DFT results

When Rb1 S2 Sb1 (space group P-1) is calculated with r2SCAN and r2SCAN+rVV10, the high-frequency dielectric constant ε∞ is 5.17, the ε_ion is 14.2, the refractive index n is 2.27, the birefringence magnitude is 0.581, the sub-gap reflectivity R is 0.151 and the electronic polarisability is 16.3 Å³ per formula unit.
When Bi2 I1 O4 Tb1 (space group P4/mmm) is calculated with r2SCAN, the high-frequency dielectric constant ε∞ is 5.97, the ε_ion is 19.6, the refractive index n is 2.44, the birefringence magnitude is 0.190, the sub-gap reflectivity R is 0.176 and the electronic polarisability is 22.1 Å³ per formula unit.
We ran HSE06 on Br1 Mn1 Sb1 Se2 (space group Pnma) and found that its high-frequency dielectric constant ε∞ is 8.60, its refractive index n is 2.93, its birefringence magnitude is 0.566, its sub-gap reflectivity R is 0.242 and its electronic polarisability is 21.5 Å³ per formula unit.
When Ag1 O8 P2 Sb1 (space group P-3) is calculated with r2SCAN (remark: has imaginary modes), the high-frequency dielectric constant ε∞ is 3.11, the refractive index n is 1.76, the birefringence magnitude is 0.035, the sub-gap reflectivity R is 0.076, the electronic polarisability is 14.9 Å³ per formula unit and the highest longitudinal-optic (LO) polar mode frequency is 1264 1/cm.
We ran r2SCAN on Cs1 H4 N2 O2 P1 (space group P43212) and found that its high-frequency dielectric constant ε∞ is 2.57, its ε_ion is 2.95, its refractive index n is 1.60, its birefringence magnitude is 0.010, its sub-gap reflectivity R is 0.054 and its electronic polarisability is 9.93 Å³ per formula unit.
We ran r2SCAN+U+rVV10 and HSE06 on Br9 K3 Mo2 (space group P63/m) and found that its high-frequency dielectric constant ε∞ is 3.37, its refractive index n is 1.83, its birefringence magnitude is 0.088, its sub-gap reflectivity R is 0.087, its electronic polarisability is 46.1 Å³ per formula unit and its highest longitudinal-optic (LO) polar mode frequency is 259 1/cm.
When Cd1 Sn1 Te4 Tl2 (space group I-42m) is calculated with r2SCAN and r2SCAN+rVV10, the high-frequency dielectric constant ε∞ is 11.7, the ε_ion is 16.6, the refractive index n is 3.42, the birefringence magnitude is 0.168, the sub-gap reflectivity R is 0.300 and the electronic polarisability is 48.7 Å³ per formula unit.
Measurements on Ca5 O12 S1 Si2 (Pnma) find a refractive index of 1.64 (silicocarnotite type, at 589 nm, greatest principal value). We ran r2SCAN on Ca5 O12 S1 Si2 (space group Pnma) and found that its high-frequency dielectric constant ε∞ is 2.76, its ε_ion is 5.82, its refractive index n is 1.66, its birefringence magnitude is 0.004, its sub-gap reflectivity R is 0.062 and its electronic polarisability is 23.6 Å³ per formula unit.
We ran HSE06 on C4 K3 N4 O2 Tc1 (space group P-1) and found that its high-frequency dielectric constant ε∞ is 2.42, its refractive index n is 1.55, its birefringence magnitude is 0.079, its sub-gap reflectivity R is 0.047 and its electronic polarisability is 20.5 Å³ per formula unit.
We ran HSE06 on B1 Ba1 F5 (space group Pmn21) and found that its high-frequency dielectric constant ε∞ is 2.10, its refractive index n is 1.45, its birefringence magnitude is 0.015, its sub-gap reflectivity R is 0.033 and its electronic polarisability is 6.07 Å³ per formula unit.
We ran HSE06 on Ba4 Mn3 O10 (space group Cmce) and found that its high-frequency dielectric constant ε∞ is 4.76, its refractive index n is 2.18, its birefringence magnitude is 0.122, its sub-gap reflectivity R is 0.138 and its electronic polarisability is 31.7 Å³ per formula unit.
We ran r2SCAN and r2SCAN+rVV10 on F1 Ir1 S1 (space group P3m1) and found that its high-frequency dielectric constant ε∞ is 8.62, its ε_ion is 5.54, its refractive index n is 2.94, its birefringence magnitude is 1.258, its sub-gap reflectivity R is 0.242 and its electronic polarisability is 7.82 Å³ per formula unit.
When Ag2 S3 Te1 (space group Cc) is calculated with r2SCAN, the high-frequency dielectric constant ε∞ is 7.87, the ε_ion is 4.55, the refractive index n is 2.81, the birefringence magnitude is 0.201, the sub-gap reflectivity R is 0.225 and the electronic polarisability is 23.6 Å³ per formula unit.
We ran r2SCAN+U and HSE06 on F6 Sr1 V1 (space group P-1) and found that its high-frequency dielectric constant ε∞ is 2.50, its ε_ion is 9.76, its refractive index n is 1.58, its birefringence magnitude is 0.049, its sub-gap reflectivity R is 0.051 and its electronic polarisability is 7.97 Å³ per formula unit.
We ran HSE06 on Ga12 O19 Sr1 (space group P63/mmc) and found that its high-frequency dielectric constant ε∞ is 3.71, its refractive index n is 1.93, its birefringence magnitude is 0.022, its sub-gap reflectivity R is 0.100 and its electronic polarisability is 37.6 Å³ per formula unit.
We ran r2SCAN+U and HSE06 on elpasolite K2NaCrF6 (remark: has imaginary modes) and found that its high-frequency dielectric constant ε∞ is 2.05, its ε_ion is 4.75, its refractive index n is 1.43, its birefringence magnitude is 0.000, its sub-gap reflectivity R is 0.032 and its electronic polarisability is 8.66 Å³ per formula unit.
When Al4 P6 S18 (space group C2) is calculated with r2SCAN and r2SCAN+rVV10, the high-frequency dielectric constant ε∞ is 5.70, the ε_ion is 3.28, the refractive index n is 2.39, the birefringence magnitude is 0.508, the sub-gap reflectivity R is 0.168 and the electronic polarisability is 83.6 Å³ per formula unit.
When Cd1 Se2 Zn1 (space group P-4m2) is calculated with r2SCAN and r2SCAN+rVV10, the high-frequency dielectric constant ε∞ is 6.50, the ε_ion is 3.24, the refractive index n is 2.55, the birefringence magnitude is 0.012, the sub-gap reflectivity R is 0.191 and the electronic polarisability is 15.6 Å³ per formula unit.
When C2H8Cl2MnN4O2 (space group Iba2) is calculated with r2SCAN+rVV10 and HSE06, the high-frequency dielectric constant ε∞ is 2.66, the ε_ion is 3.70, the refractive index n is 1.63, the birefringence magnitude is 0.045, the sub-gap reflectivity R is 0.058 and the electronic polarisability is 17.1 Å³ per formula unit.
When Mg6 O8 V1 Zn1 (space group P4/mmm) is calculated with r2SCAN+U and HSE06, the high-frequency dielectric constant ε∞ is 3.41, the ε_ion is 7.47, the refractive index n is 1.85, the birefringence magnitude is 0.013, the sub-gap reflectivity R is 0.088 and the electronic polarisability is 16.1 Å³ per formula unit.
We ran r2SCAN on Ba3 O4 Pt1 (space group I4/mmm) and found that its high-frequency dielectric constant ε∞ is 5.02, its refractive index n is 2.24, its birefringence magnitude is 0.209, its sub-gap reflectivity R is 0.147, its electronic polarisability is 19.9 Å³ per formula unit and its highest longitudinal-optic (LO) polar mode frequency is 609 1/cm.
We ran HSE06 on Cr1 F6 Zn2 (space group P21/c) and found that its high-frequency dielectric constant ε∞ is 2.28, its refractive index n is 1.51, its birefringence magnitude is 0.055, its sub-gap reflectivity R is 0.041 and its electronic polarisability is 8.06 Å³ per formula unit.
We ran r2SCAN and r2SCAN+rVV10 on As2 Ba4 S1 (space group I-42d) and found that its high-frequency dielectric constant ε∞ is 7.48, its ε_ion is 14.9, its refractive index n is 2.73, its birefringence magnitude is 0.061, its sub-gap reflectivity R is 0.216 and its electronic polarisability is 38.6 Å³ per formula unit.
When Ba2 Bi2 Ca2 S1 (space group I4/mmm) is calculated with r2SCAN and r2SCAN+rVV10, the high-frequency dielectric constant ε∞ is 9.41, the ε_ion is 14.4, the refractive index n is 3.07, the birefringence magnitude is 0.230, the sub-gap reflectivity R is 0.258 and the electronic polarisability is 44.3 Å³ per formula unit.